BaSrCaAg₃O₆ (space group Cm, monoclinic) | DFT-r2SCAN | mean Sr–neighbor distance (8 nearest neighbors) 2.713 angstrom | mean Ca–neighbor distance (8 nearest neighbors) 2.648 angstrom
Sr₂CaCu₃O₆ (space group C2/m, monoclinic) | DFT-r2SCAN | mean Sr–neighbor distance (8 nearest neighbors) 2.586 angstrom | mean Ca–neighbor distance (8 nearest neighbors) 2.531 angstrom